Calculated properties

Calculations on one Ar atom in amorphous Ta3N5 network (at one cell's bottleneck, in a ring of 5 Ta and 5 N atoms, centred 1.58 Å from the nearest atom of the undisturbed glass, closest contact Ar to N 2.49 Å, at the transition state) with r²SCAN+rVV10 (remark: a learned potential made the glass; bonds of the glass change; a lower path may be missing) yield a highest harmonic normal-mode frequency of the gas species with the glass network fixed of 310 cm^-1 and a 2nd highest harmonic vibrational wavenumber of the guest in the rigid glass of 240 cm^-1.
With r²SCAN+rVV10, we obtain for one CO2 molecule in amorphous SiO2 of low density (at one cell's bottleneck, centred 2.91 Å from the nearest atom of the undisturbed glass, closest contact O to O 2.93 Å, at the transition state) (remark: the glass is a bond-switching model; one of the path's saddles is unconfirmed, so the barrier may be too low; the top is approximate, as no saddle converged) a highest harmonic normal-mode frequency of the gas species with the glass network fixed of 2410 cm^-1, a 2nd highest harmonic vibrational wavenumber of the guest in the rigid glass of 1350 cm^-1, a rigid-host harmonic frequency ω of guest mode 3 (in descending order of frequency) of 640 cm^-1, a 4th highest guest harmonic frequency in the frozen-host approximation of 640 cm^-1, a 5th highest guest harmonic frequency in the frozen-host approximation of 100 cm^-1 and a 6th highest guest harmonic frequency in the frozen-host approximation of 80 cm^-1.
With r²SCAN+rVV10, we obtain for one N2 molecule in amorphous InGaZnO4 network (at the transition state in the bottleneck of one simulation cell, centered 1.98 Å from the nearest atom of the unperturbed glass, shortest contact N···O 1.60 Å) (remark: a learned potential made the glass; bonds of the glass change; the gas reacts beyond the saddle; the gas is partly an ion, which semilocal DFT favours; a lower path may be missing) a highest harmonic normal-mode frequency of the gas species with the glass network fixed of 1960 cm^-1, a 2nd highest harmonic vibrational wavenumber of the guest in the rigid glass of 630 cm^-1, a rigid-host harmonic frequency ω of guest mode 3 (in descending order of frequency) of 390 cm^-1, a 4th highest guest harmonic frequency in the frozen-host approximation of 370 cm^-1 and a 5th highest guest harmonic frequency in the frozen-host approximation of 260 cm^-1.
With r²SCAN+rVV10, we obtain for one Cl2 molecule in amorphous GeS2 network (at rest in the lowest-energy site of one cell, centered 3.68 Å from the nearest atom of the pristine glass, shortest contact Cl–S 2.65 Å) (remark: a learned potential made the glass; for the intact gas, which may also react with the glass) a highest harmonic normal-mode frequency of the gas species with the glass network fixed of 320 cm^-1, a 2nd highest harmonic vibrational wavenumber of the guest in the rigid glass of 140 cm^-1, a rigid-host harmonic frequency ω of guest mode 3 (in descending order of frequency) of 130 cm^-1, a 4th highest guest harmonic frequency in the frozen-host approximation of 90 cm^-1, a 5th highest guest harmonic frequency in the frozen-host approximation of 50 cm^-1 and a 6th highest guest harmonic frequency in the frozen-host approximation of 30 cm^-1.
With r²SCAN+rVV10, we obtain for one H2O molecule in amorphous GeSe network (at rest in the lowest-energy site of one cell, centered 1.11 Å from the nearest atom of the pristine glass, shortest contact O–Ge 2.00 Å) (remark: a learned potential made the glass) a highest harmonic normal-mode frequency of the gas species with the glass network fixed of 3560 cm^-1, a 2nd highest harmonic vibrational wavenumber of the guest in the rigid glass of 2860 cm^-1, a rigid-host harmonic frequency ω of guest mode 3 (in descending order of frequency) of 1490 cm^-1, a 4th highest guest harmonic frequency in the frozen-host approximation of 810 cm^-1, a 5th highest guest harmonic frequency in the frozen-host approximation of 590 cm^-1 and a 6th highest guest harmonic frequency in the frozen-host approximation of 380 cm^-1.
With r²SCAN+rVV10, we obtain for one Ne atom in amorphous MgAl2O4 network (at one cell's bottleneck, in a ring of 5 Al, 1 Mg and 6 O atoms, centred 1.8 Å from the nearest atom of the undisturbed glass, closest contact Ne to Mg 2.08 Å, at the transition state) (remark: a learned potential made the glass) a highest harmonic normal-mode frequency of the gas species with the glass network fixed of 420 cm^-1 and a 2nd highest harmonic vibrational wavenumber of the guest in the rigid glass of 310 cm^-1.
Calculations on one He atom in amorphous SnO2 network (at one cell's bottleneck, in a ring of 4 Sn and 4 O atoms, centred 1.54 Å from the nearest atom of the undisturbed glass, closest contact He to O 1.95 Å, at the transition state) with r²SCAN+rVV10 (remark: a learned potential made the glass; bonds of the glass change) yield a highest harmonic normal-mode frequency of the gas species with the glass network fixed of 880 cm^-1 and a 2nd highest harmonic vibrational wavenumber of the guest in the rigid glass of 450 cm^-1.
Calculations on one He atom in amorphous Y2Si2O7 network (at one cell's bottleneck, in a ring of 3 Y, 1 Si and 4 O atoms, centred 1.77 Å from the nearest atom of the undisturbed glass, closest contact He to O 2.12 Å, at the transition state) with r²SCAN+rVV10 (remark: a learned potential made the glass; bonds of the glass change) yield a highest harmonic normal-mode frequency of the gas species with the glass network fixed of 700 cm^-1 and a 2nd highest harmonic vibrational wavenumber of the guest in the rigid glass of 370 cm^-1.